DFT results

When Fe2IrI8 (Cm) is calculated with r2SCAN+U+rVV10, the cell volume per atom is 36.4 Å^3/atom. When Y2PdSn (Amm2) is calculated with r2SCAN meta-GGA, the cell volume per atom is 25.2 Å^3/atom. When Bi3GaTe6 (Cmc2_1) is calculated with r2SCAN+rVV10, the cell volume per atom is 34.1 Å^3/atom. We ran r2SCAN meta-GGA on o-MgB12C2 and found that its cell volume per atom is 7.2 Å^3/atom. We ran r2SCAN meta-GGA on Ti3Pd4In (Pmma) and found that its cell volume per atom is 16.0 Å^3/atom. When Y3Mg3CuSn2 (P-62m) is calculated with r2SCAN meta-GGA, the cell volume per atom is 23.8 Å^3/atom. When Pd2AuIn4 (R-3m) is calculated with r2SCAN meta-GGA, the cell volume per atom is 21.6 Å^3/atom. We ran r2SCAN meta-GGA on Na4Pu3WN8 (C2/m) and found that its cell volume per atom is 13.7 Å^3/atom. When BiCuNpO6 (Cc) is calculated with r2SCAN+U, the cell volume per atom is 13.9 Å^3/atom. When Y6Mg23Sb (Fm-3m) is calculated with r2SCAN meta-GGA, the cell volume per atom is 24.6 Å^3/atom. We ran r2SCAN meta-GGA on CaMgRu2Ge2 (P4mm) and found that its cell volume per atom is 18.9 Å^3/atom. When Rb2KGaAs2 (Ibam) is calculated with r2SCAN+rVV10, the cell volume per atom is 32.2 Å^3/atom. When CoPa6Br15 (Im-3m) is calculated with r2SCAN+U+rVV10, the cell volume per atom is 32.9 Å^3/atom. We ran r2SCAN+rVV10 on C22H23ClN2O3 (P1) and found that its cell volume per atom is 8.8 Å^3/atom. We ran r2SCAN meta-GGA on Sr2LaCu3O6 (P4/mmm) and found that its cell volume per atom is 14.3 Å^3/atom. When POF3 (P-3m1) is calculated with r2SCAN+rVV10, the cell volume per atom is 13.9 Å^3/atom.